Computed values

Within transition-state theory with Eckart tunneling on ωB97M-V//ωB97X-D3(BJ), the protonolysis reaction MoCl₄(g) + HCOOH(g) → Mo(HCOO)Cl₃(g) + HCl(g) (remark: this method missed its lab check on rates) is found to have a log10 k_HPL at 100 °C (k in cm³/molecule/s) of -16.5, a log10 k_HPL at 200 °C (k in cm³/molecule/s) of -15.8, a log10 k_HPL at 300 °C (k in cm³/molecule/s) of -15.4 and a log10 k_HPL at 400 °C (k in cm³/molecule/s) of -15.0.